DFT results

amorphous In-Ga-Zn-O (In:Ga:Zn = 3:1:2), O atom (bonded to 3 In and 1 Zn; 3.76 Å from the defect) at an O vacancy holding two H (charge +2; as one H on metal and a hydroxyl; the missing O was bonded to 2 In and 1 Ga; nearest metals In at 2.1 Å, In at 2.4 Å, Ga at 2.4 Å, Ga at 3.2 Å and Zn at 3.5 Å) by HSE06 on r2SCAN geometries (remark: such values missed their lab check; a learned potential made the glass) -> ¹⁷O quadrupole coupling constant (C_Q) -1.45 MHz
gaseous MoCl4I, name: tetrachloroiodomolybdenum by binary-encounter-Bethe (BEB) theory on Hartree-Fock orbitals with an ωB97M-V threshold (remark: not checked against measurements; its ionization threshold is unsure; Hartree-Fock's electronic state may differ from DFT's) -> σ_max (total electron-impact ionization) 20.3 Å², E(σ_max) for electron-impact ionization 69 eV
bare, unpassivated (10-10) GaN, Hf atom (in Cl3Hf; bonded to 3 Cl, and to 2 N and Ga of the surface) of the adsorbed product of the step HfCl4 → HfCl3* + Cl*, surface coverage 1.01 nm⁻² by r2SCAN ΔSCF on r2SCAN+rVV10 geometries (remark: not checked against measurements; the product may have lower forms; less sure for a transition metal in a compound) -> Hf 4f7/2 CLS in the initial-state approximation, relative to Hf bonded to 4 Cl in an isolated HfCl4 molecule -0.43 eV
bulk InP (F-43m) in which S substitutes for 6.25% of the P (N_S = 1.2×10²¹ cm⁻³), neutral dopants in a periodic supercell, lattice constants fixed at the undoped r2SCAN+rVV10 values, without SOC by HSE06 on r2SCAN geometries (remark: not checked against measurements) -> Fermi energy measured from the bottom of the conduction band for rigid filling of the undoped host bands with as many electrons 1.088 eV, density of states at EF with the host bands unperturbed and EF shifted to give the same electron concentration 7.3e+21 per eV per cm³